DFT results

Calculations on the reaction O-H* + SiH3(NMe2) → O-SiH3* + HNMe2 (first ligand exchange) on (101) face of α-cristobalite (SiO$_{2}$) bearing 4.9 single silanols (≡Si–OH) per square nanometre (computational cell spanning 1.63 nm^2) with r2SCAN+rVV10 yield a zero-point correction to the activation barrier (from the adsorbed state) of 0.08 eV, a zero-point correction to the transition-state energy (relative to the separated reactants) of 0.11 eV, a zero-point correction to the adsorption energy before reaction of 0.03 eV and a zero-point correction to the reaction energy (from the separated reactants to the separated products) of 0.03 eV. Calculations on an O atom (bonded to 1 In and 2 Ga; 3.63 Å from the defect) at an O vacancy holding one H (charge -1; as H on metal; the missing O was bonded to 2 Ga and 1 Zn; nearest metals Zn at 1.4 Å, Ga at 1.4 Å, Ga at 2.0 Å, Zn at 3.4 Å and Zn at 3.7 Å) in amorphous phase of InGaZnO$_{4}$ (3 K/ps quench) with DFT (r2SCAN) (remark: not checked against measurements; a learned potential made the glass; it may ionize in a larger cell; metals trap two of the electrons, and in HSE06 such forms are almost never as stable as charge +1; without the cell's charged background, about 0.2 eV higher per unit of positive charge; with the core hole its sign may differ) yield an initial-state O 1s binding-energy shift (relative to its element's mean in the defect-free film) of 0.07 eV and an initial-state O 1s binding-energy shift (relative to the same atom without the defect) of -0.04 eV.